Computed values

diamond cubic Si (space group Fd-3m), substitutional Cr (Cr(Si)), lowest-energy structure taken separately for each charge / r2SCAN meta-GGA / lowest principal value of the force dipole tensor at defect charge q = -1, Fermi level at the top of the valence band (positive when it dilates the crystal) -1.3 eV / intermediate principal value of the elastic dipole tensor (positive = expansive) for charge state -1, Fermi level at the VBM -0.5 eV / maximum eigenvalue of the elastic dipole tensor Pij for q = -1 and EF = E_VBM (positive = expansive) 7.5 eV
amorphous-phase InGaZnO4, In atom (bonded to 4 O; to 5 O without the defect; 2.74 Å from the defect) at an O vacancy (charge 0; the missing O was bonded to 2 In, 1 Ga and 1 Zn; nearest metals In at 1.8 Å, Zn at 1.9 Å, Ga at 2.2 Å, In at 2.7 Å and Zn at 3.2 Å) / r2SCAN meta-GGA (remark: such values missed their lab check, which had only other elements; a learned potential made the glass; the sign means little, as η is near 1) / C_Q(¹¹⁵In) 259 MHz / asymmetry parameter of the nuclear quadrupole interaction 0.90
MoF6 on Si-terminated tetragonal MoSi2(112) with 19.4 preadsorbed Mo atoms per nm², simulation cell of 1.24 nm² in the surface plane / rev-vdW-DF2 (remark: the surface itself rearranges; the layer rearranges into a lower form than its reference; an adsorbed state may be short-lived) / nearest-neighbor distance from adsorbate Mo to surface Mo 2.83 Å / minimum bond length from adsorbed-species fluorine to surface molybdenum 2.00 Å / longest Mo-F bond length in the adsorbate 2.17 Å
OH-terminated α-cristobalite SiO2(101) bearing 4.9 single Si–OH groups per square nanometer, Si atom (in Cl2H2NSi; bonded to N and 2 Cl, and to O of the surface) of the adsorbed product of the step O-SiCl3* + NH3 → O-SiCl2(NH2)* + HCl (earlier: SiCl4 binds at O-H and loses Cl as HCl), θ = 0.61 nm⁻² / HSE06 ΔSCF on r2SCAN+rVV10 geometries (remark: its lab check passed, but had no case like this; the product may have lower forms) / Si 2p3/2 core-electron binding energy (CEBE) from the adsorbate-free substrate's vacuum level on a scale anchored to one measured line 109.04 eV / Si 2p3/2 relative binding energy (substrate line set to zero) 0.35 eV
gas-phase dissociative electron attachment e⁻ + WOCl4(NCMe) → WCl4(NCMe) + O⁻, NCMe: acetonitrile / r2SCAN-D4//ωB97X-D3(BJ) (remark: not checked against measurements) / thermodynamic energy threshold E_thr at 0 K 4.54 eV
amorphous HfO2 with 6.7 OH per nm², 1-hexyne adsorbed, 1.19 nm² cell / r2SCAN+rVV10 (remark: not checked against measurements; one patch of a glass that a learned potential made) / adsorption energy for molecular (undissociated) adsorption, negative if favourable -0.99 eV
In in place of one Rh atom 1.8 Å below the Rh(100) surface / rev-vdW-DF2 / height h of In above the top atoms of the bare surface -1.80 Å / In offset from the lattice site 0.03 Å / shortest In–Rh distance 2.71 Å / Bader effective charge of In 0.77 e / maximum host-atom displacement 0.10 Å
B-Ta2O5 (space group C2/c), interstitial Mo, in the growth that favours it most, with chemical potentials relative to the elements of 0 eV for Mo / r2SCAN with HSE06 band edges (remark: a lower state may be missing; an unsure finite-size correction; not checked against measurements) / energy of formation for net charge +6 with the electron chemical potential at the VBM -15.20 eV / energy of formation for net charge +5 with the electron chemical potential at the VBM -13.20 eV / energy of formation for net charge +4 with the electron chemical potential at the VBM -10.88 eV / formation energy with the Fermi level at midgap -1.40 eV
unpassivated MgO(100) surface, etch step *Mg + *OH + HBr(g) → *Mg-Br + H2O(g) (HBr turning OH into H2O; once the site has reacted with 1 HBr), periodic slab with a lateral area of 1.41 nm² / r2SCAN+rVV10 / E_HOMO of the reacted slab (E_vac = 0, any gas product removed) -5.76 eV / E_LUMO − E_vac of the slab (after the step, any gaseous product desorbed) -2.60 eV / outward dipole difference per cell, μ_final − μ_initial, between the surfaces after and before the step, with any gaseous product desorbed -0.24 e Å
gaseous CH2F2, name: difluoromethane / PBE0-D3(BJ)//ωB97X-D3(BJ) / ionisation energy (vertical) 12.98 eV / AIE 12.24 eV
bare W(110), reaction Hf(NEtMe)4 → Hf(NEtMe)3* + NEtMe* (Hf(NEtMe)4 = tetrakis(ethylmethylamido)hafnium) at a full inhibitor layer of (dimethylamino)trimethylsilane (bound by SiMe3(NMe2) → SiC5H14N* + ½ H2; 2.0 per nm²), 1.48 nm² cell, gas at 10 Pa / transition-state theory on r2SCAN+rVV10 (remark: not checked against measurements; the inhibitors move aside, over an unknown barrier; with estimated vibrations) / log10 of the pre-exponential factor for the reaction from the adsorbed state in s⁻¹ at 250 °C 9.6 / log k (base 10, k in s⁻¹) for the surface reaction from the adsorbed state at 250 °C -12.0
AlN (space group P6_3mc), substitutional Ga on the Al site at a mixed-type threading dislocation with b = a + c, 1/3⟨11-23⟩(1-100) slip system, dislocation line along [0001], lowest-energy core configuration found, 1 defect per 10.0 Å of dislocation length / r2SCAN meta-GGA / nearest-neighbor distance of Ga at the dislocation core, charge state 0 1.96 Å / q_Löwdin(Ga) at the dislocation core, defect charge q = 0 0.81 e / distance of the lowest-energy site from the dislocation core centre, charge state 0 3.8 Å / excess Voronoi volume, in the undecorated dislocation core, of the lowest-energy site for defect charge 0 15.1 %
trisilylamine adsorbed on bare β-Ga2O3(010), molecular adsorption, coverage 0.73 nm⁻² / rev-vdW-DF2//r2SCAN+rVV10 (remark: not checked against measurements; the surface is metastable, as it has a lower form; at best metastable, as a reacted form is lower in r2SCAN+rVV10) / E_slab+ads − E_slab − E_ads,free -1.68 eV
H interstitial (H_i) near the interface, m-HfO2(001) on a-SiO2, z = 0.5 Å into a-SiO2 (z = 0 at interface 1), nearest bonded atoms 1 O at q = +1 and 2 Hf at q = -1 / HSE06 hybrid DFT (remark: one site in one model; the H stays a proton, with its electrons on the stack's own atoms; its depth differs with its charge; this method missed its lab check) / effective U for charge state 0 -2.16 eV
the gas-phase dissociative electron attachment e⁻ + TiCp(OMe)2 → Ti(OMe)2 + Cp⁻ / PBE0-D3(BJ)//ωB97X-D3(BJ) (remark: not checked against measurements) / thermodynamic energy threshold E_thr at 0 K 2.24 eV
Si dangling bond with two Si and one O back bonds near the Si(001)/SiO2 interface, 1.2 Å into the Si from interface 1, total charge 0, reaction: Si• + HCl → Si-Cl + H / r2SCAN meta-GGA (remark: one path at one site in one model; the released atom ends up bonded, not free; an end point may not be fully relaxed; the path dips below its end; not checked against measurements) / energy of the final state with respect to the neutral dangling bond plus free HCl -0.64 eV
HfO2:Ba (Pca2₁, 3.12% cation-site substitution, 1.56% of O sites vacant for charge balance), Hf31BaO63 SQS (one configuration), (111) film strained biaxially by -3%, collective polarization reversal, o-t-o path / DFT (PBEsol) (remark: not checked against measurements; the tetragonal structure is no minimum here, so the path may pass by others) / ferroelectric switching barrier 80.9 meV per formula unit / energy of the switched state referenced to the as-built state, dopants staying on the same sites 73.7 meV per formula unit / Psp (half the switching charge along c) 55.8 μC/cm²
surface reaction N2H4* + Br* ⟶ NH2NH* + HBr* on the Mo(110) slab / optB88-vdW//rev-vdW-DF2 (remark: not checked against measurements) / ΔE of reaction with adsorbates at infinite separation 1.31 eV
pseudomorphic Al on Au(111) / DFT (PBEsol) (remark: the same calculation in r2SCAN+rVV10 missed its lab check on wetting) / differential formation energy per atom of monolayer 1, unstrained bulk metal reference (wetting if negative) -0.32 eV / ΔE per atom for adding monolayer 2 from unstrained bulk metal -0.09 eV / ΔE per atom for adding monolayer 3 from unstrained bulk metal 0.05 eV / surface energy change Δγ at 1 ML, with the film metal referenced to its bulk -0.71 J m-2 / mean adatom binding energy in the first ML, gas-phase atom reference (positive = bound) 4.13 eV / energy change per atom on swapping the first monolayer with the substrate's outermost layer -0.33 eV
aqueous cleavage of the Si-N bond of Si(OH)2-NH in the ring Si(OH)2NH(SiH2NH)2 (a cluster model of silicon nitride) by F⁻, with 3 extra explicit water molecules and 1 M etchant, via an associative route / ωB97M-V/SMD//B3LYP-D4 (remark: this method missed its lab check) / G(reactant complex) − G(separated reactants) at 25 °C 24.9 kJ mol⁻¹ / first transition-state free energy referenced to the reactants at infinite separation (silicon–fluorine bond formation, 25 °C) 41.5 kJ mol⁻¹ / Gibbs free energy of the first intermediate (adduct) relative to the separated reactants at 25 °C 41.3 kJ mol⁻¹ / G(TS2) − G(separated reactants) for H transfer at 25 °C 68.6 kJ mol⁻¹ / free energy of intermediate 2 (an adduct) with respect to the isolated reactants at 25 °C 61.3 kJ mol⁻¹ / ΔG of the product complex vs. separated reactants (25 °C) -9.4 kJ mol⁻¹
aqueous Ga-N bond-breaking reaction between H3PO4 and the [Ga(OH)3-NH2]⁻ cluster model of GaN in caustic solution, 3 additional explicit H₂O, etchant at 1 mol L⁻¹, path starting with binding of the new group at the metal center / ωB97M-V/C-PCM//B3LYP-D4 (remark: this method missed its lab check; the change with temperature is unreliable; the metal has fewer neighbors than in many solids, so may react far more easily than its film; the metal may hold too few waters; ωB97M-V's barriers on metals are below measured ones) / lg(k/s⁻¹) per bond from Eyring theory at 80 °C and c(etchant) = 1 mol/L 9.6 / lg(k/s⁻¹) per bond from Eyring theory at 160 °C and c(etchant) = 1 mol/L 10.2
Co (space group Fm-3m), Fe on Co's site / RPBE (remark: this method missed its lab check) / trace of the relaxation volume tensor 1.1 Å^3 / slope of the defect formation energy versus biaxial strain in the (111) plane (tensile positive) -18 meV/% / strain derivative of the defect formation energy under uniaxial tension along [100] -3 meV/%
(10-10)-plane 180° domain wall of wz-Al0.741Ca0.130Si0.130N, zigzag IDB* wall, 1 random configuration, cell size 216 sites / r2SCAN+rVV10 / single-domain lattice constant a 3.167 Å / c (single domain) 5.039 Å
wurtzite GaN (space group P6_3mc), substitutional Li impurity at the Ga site (Li(Ga)), charge 0, Cs but nearly C3v symmetry, local vibrational mode: the 3rd highest of 5, mostly of atoms other than the defect's Li, in a phonon gap / PBEsol at r2SCAN's lattice (remark: its lab check passed, but had no case like this) / harmonic frequency 425 cm^-1